Calculated properties

## KH2AsO4 (I-42d, no. 122)
r²SCAN results
E_above_hull: 11 meV/atom
atomisation energy per atom: 3.93 eV/atom
calculated density: 2.92 g/cm^3
lab value: density = 2.867 g/cm³ (tetragonal)

## TlCuThSe3 (Cmcm)
r²SCAN+rVV10 results
average Tl Bader charge: 0.62 e
average Cu Bader charge: 0.30 e
average Th Bader charge: 2.19 e
average Se Bader charge: -1.04 e

## SrSiAs2 (I-42d, no. 122)
r²SCAN+rVV10 results
average volume of strontium atoms by Bader partitioning: 20.4 Å^3
average volume of silicon atoms by Bader partitioning: 13.0 Å^3
average volume of arsenic atoms by Bader partitioning: 33.4 Å^3

## YNbPt6 (P4/mmm, no. 123)
r²SCAN results
g(EF): 0.17 per eV per atom

## Sr6Bi2SbP (P21/c, no. 14)
r²SCAN+rVV10 results
abs(CQ) for Sb: 106 MHz
highest Sb NQR frequency: 29.2 MHz
principal EFG component Vzz at the P site: 1.63 ×10²¹ V/m²
EFG asymmetry parameter η at the P site: 0.85

## CaYRu2Si2 (P4mm, no. 99)
r²SCAN results
principal EFG component Vzz at the Ru site: 8.61 ×10²¹ V/m²
EFG asymmetry parameter η at the Ru site: 0.13
abs(CQ) for Ru: 95.7 MHz
highest Ru NQR frequency: 28.6 MHz

## Ni5Ti(PO4)6 (R3)
r²SCAN+U results
average volume per atom: 11.7 Å³ per atom

## formicaite (C2H2CaO4)
HSE06 results
theoretical minimum direct energy gap: 6.59 eV
theoretical E_gap with SO coupling: 6.49 eV

## RuPd (P4/nmm, no. 129)
r²SCAN results
bulk modulus K: 236 GPa

## Nb2WB2 (P4/mbm, no. 127)
r²SCAN results
number of 4d electrons per niobium atom in filled states: 4.1
centre of gravity of the occupied Nb 4d states with respect to the Fermi energy: -3.32 eV
number of 5d electrons per tungsten atom in filled states: 4.8
centre of gravity of the occupied W 5d states with respect to the Fermi energy: -2.92 eV
number of 2p electrons per boron atom in filled states: 2.5
centre of gravity of the occupied B 2p states with respect to the Fermi energy: -3.93 eV

## Ni6ZnAl8 (R-3)
r²SCAN results
imaginary part of the dielectric constant due to interband transitions at 0.5 eV: 32
imaginary part of the dielectric constant due to interband transitions at 0.75 eV: 21
imaginary part of the dielectric constant due to interband transitions at 1 eV: 11
imaginary part of the dielectric constant due to interband transitions at 1.25 eV: 16
imaginary part of the dielectric constant due to interband transitions at 1.5 eV: 15
imaginary part of the dielectric constant due to interband transitions at 2 eV: 13

## Sr2CeMnO6 (P21/c, no. 14)
r²SCAN+U results
me* along b: 6.4 m₀
electron effective mass along a direction 5° from [100]: 15 m₀
effective mass of electrons at an angle of 5° to the normal of the ab plane: 23 m₀